DFT results

HgZn3S4 (P3m1) by DFT (LDA) -> electron effective mass 0.10 m_e
zinc-blende GaN (F-43m), +2% biaxial strain in the (110) plane by rev-vdW-DF2 -> electron effective mass 0.12 m_e [expt.: unstrained GaN (zincblende, F-43m): electron mass = 0.15 m_e (band edge)]
8H-CSi, uniaxial [11-20] strain of -0.75% by DFT (PBE) -> electron effective mass 0.38 m_e [expt.: unstrained CSi (alpha, wurtzite, P63mc): electron mass = 0.6 m_e (300 K)]
AlIn2P3 (P3m1), uniaxial [0001] strain of -1.6% by DFT (PBE) -> electron effective mass 0.10 m_e
HfKLaO6Ti (F-43m) by DFT (r2SCAN) (remark: doubtful) -> electron effective mass 0.67 m_e
MoS4W (P-6m2), +1.5% biaxial strain in (0001), no Poisson relaxation by GFN1-xTB (tight binding) (remark: doubtful: it relaxed to a cell whose proportions differ from the given one's by over 8%) -> electron effective mass 0.80 m_e
AlGaInP3 (Cm), ε_biax = +1.6% in the (100) plane by DFT (PBEsol) (remark: doubtful) -> electron effective mass 0.12 m_e
chalcopyrite CdSiAs2 (I-42d) by DFT (PBEsol) -> electron effective mass 0.05 m_e
SScSeTl (R3m) by DFT (PBE) (remark: doubtful) -> electron effective mass 1.15 m_e
Cd2SSe (P-4m2), uniaxial [100] strain of -1% by DFT (PBEsol) -> electron effective mass 0.08 m_e
Ga3N8Sc2Y3 (Cm), in the Y3Sc2In3N8 lattice by DFT (PBEsol) -> electron effective mass 0.54 m_e
MgS5Zn4 (R3m), +3% biaxial strain in (0001), no Poisson relaxation by DFT (PBEsol) -> electron effective mass 0.17 m_e